vdW-DF-C09 gives tetragonal ordered Mg0.2Hg0.4Zn0.4Te (I-4m2) (remark: doubtful: it includes the strain energy of another functional's geometry) an E_form of -0.3 eV per atom.

BLYP gives Cs2PbClI2Br3 (Fmm2) (remark: doubtful: it includes the strain energy of another functional's geometry) an E_form of -1.1 eV per atom.

PET-OMAD-S (machine-learned potential) predicts that orthorhombic ordered Cd0.2Hg0.4Zn0.4Te (Imm2) has an E_form of -0.3 eV per atom.

WC gives orthorhombic Pb3S2Se (Immm) (remark: doubtful: it includes the strain energy of another functional's geometry) an E_form of -0.5 eV per atom.